the Cu4MgCa2(101) surface (I4/mcm) (slab thickness = 9.0 Å) was studied in GGA-PBEsol, where its surface energy γ equals 0.96 J/m². Within PET-MAD-S 1.6 (machine-learned potential), the Al2GaMg2(001) surface (P2/m) (slab thickness = 13.8 Å) (remark: doubtful) is found to have a surface energy γ of 0.96 J/m². the Ni5Pt4(100) surface (I4/mmm) (slab thickness = 7.8 Å) was studied in EAM (force field), where its surface energy γ equals 2.54 J/m². Within HSE06 hybrid DFT, the SnHgCa(11-20) surface (P6_3mc) (slab thickness = 9.6 Å) (remark: doubtful: it includes the strain energy of another functional's geometry) is found to have a surface energy γ of 0.71 J/m². the Sn3Co2Y3(010) surface (C2/m) (slab thickness = 4.3 Å) was studied in HSE12s (remark: doubtful: it includes the strain energy of another functional's geometry), where its surface energy γ equals 1.51 J/m². the NiCrN2(110) surface (I-42d) (slab thickness = 7.6 Å) was studied in DFT-LDA (remark: doubtful: it includes the strain energy of another functional's geometry), where its surface energy γ equals 1.87 J/m². the Co3RhIr2(11-20) surface (P3m1) (slab thickness = 5.3 Å) was studied in r2SCAN meta-GGA (remark: doubtful), where its surface energy γ equals 2.59 J/m². Within GGA-PBEsol, the (110) surface of NbReS2Te2 (Imm2) (15.3 Å film) is found to have a surface energy γ of 0.57 J/m². the Ga4InIr5(110) surface (P4/mmm) (slab thickness = 4.2 Å) was studied in GGA-PBEsol, where its surface energy γ equals 1.78 J/m². Within HSE06 hybrid DFT, the Mn3Sc2Ge(10-10) surface (P6_3/mmc) (slab thickness = 12.7 Å) (remark: doubtful: it includes the strain energy of another functional's geometry) is found to have a surface energy γ of -1.48 J/m². the PbPd2Sc(110) surface (Fm-3m) (slab thickness = 7.0 Å) was studied in DFT-LDA (remark: doubtful: it includes the strain energy of another functional's geometry), where its surface energy γ equals 1.26 J/m². Within r2SCAN meta-GGA, the VScO3(11-20) surface (R-3) (slab thickness = 5.1 Å) is found to have a surface energy γ of 1.51 J/m².